Simulation summary

| formula | case | functional | remark | result |
|---|---|---|---|---|
| pristine Rh(111) | Co atom (bonded to H, 4 C and Co, and to Rh of the surface) of intact adsorbed dicobalt hexacarbonyl tert-butylacetylene, adsorption density 1.01 nm⁻² | PBEsol ΔSCF on r²SCAN+rVV10 geometries | not checked against measurements; partly dissociated, with a bond stretched by over 18%; at best metastable, as a reacted form is lower; less sure for a transition metal in a compound | core-level Co 2p3/2 binding-energy shift (relative to Co bonded to 5 C and Co in gaseous CCTBA, after adding the adsorbate-free surface's work function) -2.70 eV |
| bare W(110) | Co atom (in C11H10Co2O5; bonded to 4 C and Co, and to 2 W of the surface) of the adsorbed product of the step CCTBA → CO* + C11H10Co2O5* (CCTBA dissociates at its Co-C bond), coverage 0.88 per nm² | r²SCAN ΔSCF on r²SCAN+rVV10 geometries | not checked against measurements; the product may have lower forms; less sure for a transition metal in a compound | core-level Co 2p3/2 binding-energy shift (relative to Co bonded to 5 C and Co in gaseous CCTBA, after adding the adsorbate-free surface's work function) -3.07 eV; initial-state part of the Co 2p3/2 shift (relative to Co bonded to 5 C and Co in gaseous CCTBA, after adding the adsorbate-free surface's work function) -0.57 eV; final-state (screening) part of the Co 2p3/2 shift (relative to Co bonded to 5 C and Co in gaseous CCTBA, after adding the adsorbate-free surface's work function) -2.50 eV |